First-principles data

Pb2Bi2S3Po2 (space group P-3m1) by rVV10 => formation energy -0.45 eV/atom
BiSbSeTe2, sheet by HSE06@PBE => calculated smallest direct gap 1.302 eV
ScHOSe (space group P21/m, No. 11) by SevenNet-0 (machine-learned potential) => shear modulus (Hill average) 27.22 GPa, Young's modulus (Hill average) 73.51 GPa, Poisson's ratio (Hill average) 0.350, longitudinal speed of sound in a polycrystal 5.429 km/s, transverse speed of sound in a polycrystal 2.606 km/s, elastic Debye temperature 356.9 K
Sr2Ti2Sb2OF2 (space group I4/mmm, No. 139), biaxially strained by +0.75% in the (001) plane by PBEsol (remark: without LO-TO splitting) => highest zone-center phonon frequency 472 cm-1